Simulation summary

formula & space group & theory & mean distance between the In site and its first-shell neighbors [Å] \\
\hline
Ba$_{2}$InSnP & P2$_{1}$/m & r2SCAN & 2.619 \\